Task: estimate the r²SCAN+rVV10 result for Mg_2 on clean TiN(100) (most stable of the structures adsorbed flat).
Answer: minimum Mg–Mg distance within the cluster 3.01 Å, nearest-neighbor distance to a surface N atom 2.14 Å, Hirshfeld net spin population N↑ − N↓ of the cluster 0.0 μ_B and adhesion energy relative to the free cluster frozen in its supported geometry (positive = bound) 2.22 eV

Q: What does harmonic transition-state theory on rev-vdW-DF2 give for the reaction Ru(acac)2(CO)2* → Ru(acac)(CO)2* + acac* on Ru(10-15) (acac: acetylacetonate) (remark: this method missed its lab check on barriers; the barrier may be far too high, as the path may not begin at the reactant's lowest pose; DFT didn't follow the whole path)?
A: The log10 of the rate constant of the forward reaction in s⁻¹ at 200 °C is 10.1, the log10 of the rate constant of the forward reaction in s⁻¹ at 300 °C is 10.6 and the log10 of the rate constant of the forward reaction in s⁻¹ at 400 °C is 10.9.